Calculated properties

Ge on Hf's site near the interface of monoclinic HfO2(001) on amorphous SiO2 (site bonded to 7 O atoms, 0.5 Å on the monoclinic HfO2 side of interface 2) was studied in HISS (remark: one site in one model; involves a charge at which the stack's own anions bond to each other; the same calculation in HSE06 missed its lab check), where its ε(+2/0) − E_VBM (monoclinic HfO2) equals 1.73 eV.